DFT results

At the HISS level, NbIrAgAl (F-43m) shows a volume per atom of 16 Å^3/atom. According to SevenNet-l3i5 (machine-learned potential), Ni5Pd (R32) has a volume per atom of 12 Å^3/atom. At the rVV10 level, Ti2PtS4Se2 (P3m1) shows a volume per atom of 21 Å^3/atom. According to HSE12, cubic perovskite SrFeO3 (Pm-3m) has a volume per atom of 11 Å^3/atom.